α-cristobalite SiO2(101) with 4.9 single silanols per nm², O atom (bonded to W) of intact adsorbed WOF4, coverage 0.61 per nm² by r2SCAN on r2SCAN+rVV10 geometries → Bader atomic charge q(O) in the electronic ground state -0.77 e, Bader charge of O with the core hole (hole charge included) -0.46 e, adsorbate's uptake of Bader electrons in response to core ionisation (overstates the charge transfer) 0.11